Calculated properties

At the DFT-PBEsol level, TeSe(110) in P4/mmm (d_slab = 8.6 Å) shows a surface energy of 0.23 J/m2. At the PET-OMat-S (machine-learned potential) level, ordered Sr0.5Ca0.5(101) in P4/mmm (d_slab = 13.4 Å) shows a surface energy of 0.30 J/m2. According to DFT-PBEsol, rock-salt potassium fluoride(001) (d_slab = 15.9 Å) has a surface energy of 0.19 J/m2. According to DFT-PBEsol, BeZn2SSe2(11-20) in P3m1 (d_slab = 3.8 Å) has a surface energy of 0.28 J/m2. According to MACE-MPA-0 (machine-learned potential), WC-type vanadium monocarbide(11-20) (d_slab = 9.8 Å) has a surface energy of 3.08 J/m2. Experimentally, VC (Fm-3m) has a mean surface energy of 1.35 J/m². According to DFT-PBE, MgZn2S2Se(11-20) in P3m1 (d_slab = 5.9 Å) has a surface energy of 0.39 J/m2. According to DFT-PBEsol, marcasite-type iron diphosphide(010) (d_slab = 14.0 Å) (remark: doubtful) has a surface energy of 2.07 J/m2. According to LDA (VWN), L10 NiPt(110) in P4/mmm (d_slab = 5.8 Å) (remark: doubtful: it includes the strain energy of another functional's geometry) has a surface energy of 2.65 J/m2. According to PBEsol+D3(BJ), hexagonal zinc sulphide(10-10) (d_slab = 13.3 Å) (remark: doubtful: it includes the strain energy of another functional's geometry) has a surface energy of 0.71 J/m2. At the DFT-r2SCAN level, LaIrGe3(100) in I4mm (d_slab = 11.2 Å) shows a surface energy of 1.05 J/m2. According to PET-OMat-S (machine-learned potential), Fe2NiNO(110) in I4mm (d_slab = 5.9 Å) has a surface energy of 0.75 J/m2. According to PET-OMat-S (machine-learned potential), ZrRuN2(11-20) in R-3m (d_slab = 10.0 Å) has a surface energy of 2.41 J/m2. At the DFT-PBE level, the (11-20) surface of GaInAsSb in R3m (4.4 Å film) shows a surface energy of 0.26 J/m2. At the DFT-PBEsol level, ordered PbS0.5Se0.5(11-20) in R-3m (d_slab = 8.6 Å) (remark: doubtful: it includes the strain energy of another functional's geometry) shows a surface energy of 0.36 J/m2. According to DFT-r2SCAN, ordered In0.5Ga0.5Sb(11-20) in P3m1 (d_slab = 4.5 Å) has a surface energy of 0.36 J/m2. At the DFT (LDA) level, LaCu2InO4(010) in C2/m (d_slab = 5.5 Å) (remark: doubtful: it includes the strain energy of another functional's geometry) shows a surface energy of 0.87 J/m2.